Calculations on SrCa2Pd2 in P4/mbm with HSE06 (remark: doubtful) yield an electronic density of states near the Fermi level (within about 0.2 eV) of 0.245 states/eV per atom. With HSE06, we obtain for a (11-20)-oriented surface of MoNiCu in P-6m2 (film thickness 8.2 Å) an electronic density of states near the Fermi level (within about 0.2 eV) of 0.680 states/eV per atom. Calculations on ErNi2Ge2 in I4/mmm with PBEsol (remark: doubtful) yield an electronic density of states near the Fermi level (within about 0.2 eV) of 1.712 states/eV per atom and a spin polarization ratio near the Fermi energy of -60.04 %. Calculations on a (0 0 1)-oriented surface of NbIr2 in I41/amd (film thickness 6.0 Å) with PBEsol yield an electronic density of states near the Fermi level (within about 0.2 eV) of 1.056 states/eV per atom. With PBEsol, we obtain for ThNiSi in I41md an electronic density of states near the Fermi level (within about 0.2 eV) of 0.906 states/eV per atom. Calculations on the (101) surface of Sc2NbSi2 in P4/mbm (13.0 Å film) with r²SCAN+SOC yield an electronic density of states near the Fermi level (within about 0.2 eV) of 0.760 states/eV per atom. Calculations on a (1 0 0)-oriented surface of Ru2NiCuAl4 in I4mm (film thickness 10.0 Å) with HSE06 yield an electronic density of states near the Fermi level (within about 0.2 eV) of 0.386 states/eV per atom. With PBEsol+SOC, we obtain for a (100) film of Ni2Si (about 8 Å thick, with Co for the outermost Ni) an electronic density of states near the Fermi level (within about 0.2 eV) of 0.557 states/eV per atom, a maximum site-projected spin moment of 0.724 Bohr magnetons and a largest magnitude of the atomic orbital moment μL of 0.066 Bohr magnetons. With v2-sregTM, we obtain for the (001) surface of Cr6Rh5Pt in Immm (5.6 Å film) (remark: doubtful) an electronic density of states near the Fermi level (within about 0.2 eV) of 1.354 states/eV per atom and a spin polarization ratio near the Fermi energy of 0.48 %. Calculations on a (1 1 0)-oriented surface of TiPt2Cu in P4/mmm (film thickness 11.4 Å) with TM yield an electronic density of states near the Fermi level (within about 0.2 eV) of 0.376 states/eV per atom. With HISS, we obtain for Rh4Cu in I4/m an electronic density of states near the Fermi level (within about 0.2 eV) of 0.771 states/eV per atom. With PBEsol, we obtain for a (0 1 0)-oriented surface of La3As2S in Immm (film thickness 9.0 Å) an electronic density of states near the Fermi level (within about 0.2 eV) of 0.290 states/eV per atom. With r2SCAN, we obtain for a (1 1 0)-oriented surface of Fe2CuAl3 in P4/mmm (film thickness 6.1 Å) an electronic density of states near the Fermi level (within about 0.2 eV) of 0.510 states/eV per atom, a spin polarization ratio near the Fermi energy of -46.84 % and a maximum site-projected spin moment of 2.533 Bohr magnetons. Calculations on CaRuB in P4/nmm with LDA yield an electronic density of states near the Fermi level (within about 0.2 eV) of 0.555 states/eV per atom. With HSE06, we obtain for a (1 0 0)-oriented surface of Y2Ni2Ga in Immm (film thickness 8.3 Å) an electronic density of states near the Fermi level (within about 0.2 eV) of 0.508 states/eV per atom. Calculations on a (1 1 0)-oriented surface of AgIn5 in P4/mmm (film thickness 6.9 Å) with r2SCAN (remark: doubtful) yield an electronic density of states near the Fermi level (within about 0.2 eV) of 0.290 states/eV per atom. Calculations on a (1 1 0)-oriented surface of Pt5Pd3 in P4/mmm (film thickness 9.8 Å) with r2SCAN yield an electronic density of states near the Fermi level (within about 0.2 eV) of 1.665 states/eV per atom. Calculations on a (1 1 0)-oriented surface of TaMn2Ge in Fm-3m (film thickness 6.2 Å) with r²SCAN+rVV10 yield an electronic density of states near the Fermi level (within about 0.2 eV) of 0.493 states/eV per atom, a spin polarization ratio near the Fermi energy of -7.80 % and a maximum site-projected spin moment of 3.634 Bohr magnetons. With r2SCAN, we obtain for a (10-10) surface slab of Y6MnSn2 (with a thickness of about 14 Å, orientation given in the ordered crystal's own axes) an electronic density of states near the Fermi level (within about 0.2 eV) of 0.657 states/eV per atom, a spin polarization ratio near the Fermi energy of 37.38 % and a maximum site-projected spin moment of 3.516 Bohr magnetons. Calculations on TiVS3 in P21/m with BEEF-vdW yield an electronic density of states near the Fermi level (within about 0.2 eV) of 0.608 states/eV per atom. With r2SCAN, we obtain for a (0001)-oriented surface of Sc4RhNi2 in R-3m (film thickness 7.2 Å) an electronic density of states near the Fermi level (within about 0.2 eV) of 0.606 states/eV per atom. Calculations on LaPdAg2In4 in R-3m with PBEsol yield an electronic density of states near the Fermi level (within about 0.2 eV) of 0.432 states/eV per atom, a Hill-averaged shear modulus GH of 21.66 GPa, an aggregate Young's modulus Y (VRH) of 59.38 GPa, a single-crystal elastic constant C11 of 134.3 GPa, a single-crystal elastic constant C12 of 74.44 GPa and a single-crystal elastic constant C13 of 53.76 GPa. With MS-PBEl, we obtain for a (1 0 1)-oriented surface of BaPd4Ge4 in I4/m (film thickness 8.3 Å) an electronic density of states near the Fermi level (within about 0.2 eV) of 0.390 states/eV per atom. Calculations on a (1 0 0)-oriented surface of Au3Ag2In in Pmmn (film thickness 9.6 Å) with HISS yield an electronic density of states near the Fermi level (within about 0.2 eV) of 0.258 states/eV per atom.